Th3Te3H3IBr2 (space group Cm), on the lattice of Th3Se3H3IBr2
functional: rVV10
remark: without LO-TO splitting
highest-frequency Γ mode without LO–TO splitting: 1068 cm^-1

Ir4Ga4AlB (space group #12)
functional: GGA-PBEsol
remark: without LO-TO splitting
highest-frequency Γ mode without LO–TO splitting: 719 cm^-1

Cu5InF8 (space group #82)
functional: SevenNet-0 (machine-learned potential)
remark: without LO-TO splitting
highest-frequency Γ mode without LO–TO splitting: 443 cm^-1

Hf3NbPd8 (space group #71)
functional: PET-MAD-S 1.6 (machine-learned potential)
remark: without LO-TO splitting
highest-frequency Γ mode without LO–TO splitting: 203 cm^-1

YSc2InN4 (space group #123), +2% biaxial strain in the (001) plane
functional: MACE-MPA-0 (machine-learned potential)
remark: without LO-TO splitting
highest-frequency Γ mode without LO–TO splitting: 495 cm^-1

HfNb2Mo (space group #123), +1.5% shear strain between [001] and [100]
functional: HSE
remark: without LO-TO splitting
highest-frequency Γ mode without LO–TO splitting: 227 cm^-1

MgLu2SiO6 (space group R-3)
functional: GGA-PBEsol
remark: without LO-TO splitting
highest-frequency Γ mode without LO–TO splitting: 758 cm^-1

Na2HgSiS4 (space group I-42m), -1.5% uniaxial strain along [110]
functional: PET-OMAD-S (machine-learned potential)
remark: without LO-TO splitting
highest-frequency Γ mode without LO–TO splitting: 530 cm^-1

cadmium tin diarsenide (space group #115)
functional: r²SCAN
remark: without LO-TO splitting
highest-frequency Γ mode without LO–TO splitting: 225 cm^-1

Cu2CdSiS2Se2 (space group #42), at 0.5 GPa
functional: r²SCAN
remark: without LO-TO splitting
highest-frequency Γ mode without LO–TO splitting: 467 cm^-1

LaPd4Zn (space group #65), -4.5% biaxial strain in the (100) plane
functional: HISS
remark: without LO-TO splitting
highest-frequency Γ mode without LO–TO splitting: 269 cm^-1

In2Al2P3Sb (space group #25)
functional: GFN1-xTB (tight binding)
remark: without LO-TO splitting
highest-frequency Γ mode without LO–TO splitting: 415 cm^-1

BaMgO2 (space group P4/nmm)
functional: GGA-PBEsol
remark: without LO-TO splitting
highest-frequency Γ mode without LO–TO splitting: 546 cm^-1

RbNaSc2S4 (space group #187)
functional: GGA-PBEsol
remark: without LO-TO splitting
highest-frequency Γ mode without LO–TO splitting: 370 cm^-1

thallium bismuth diselenide (space group #160)
functional: GGA-PBEsol
remark: without LO-TO splitting
highest-frequency Γ mode without LO–TO splitting: 148 cm^-1

TaPt8 (space group #139), +0.8% uniaxial strain along [100]
functional: PET-OMat-S (machine-learned potential)
remark: without LO-TO splitting
highest-frequency Γ mode without LO–TO splitting: 170 cm^-1